| crystal | space group | theory | lowest phonon frequency at cell-doubling wave vectors (r2SCAN+U, negative if imaginary) [cm-1] | highest zone-centre mode frequency from r²SCAN+U, neglecting LO–TO splitting [cm-1] | lowest phonon frequency ω_min in r2SCAN+U (negative if imaginary, otherwise set to 0) [cm-1] | softest zone-centre optic mode frequency (r²SCAN+U, negative when imaginary) [cm-1] | highest r2SCAN+U phonon frequency [cm-1] | minimum r2SCAN+U frequency over Γ-point optical phonons and cell-doubling zone-boundary phonons [cm-1] |
|---|---|---|---|---|---|---|---|---|
| Gd3CuO6 | P-1 | harmonic phonons (r²SCAN+U, with PBEsol's Born charges) | -34 | 629 | -34 | 73 | 648 | -34 |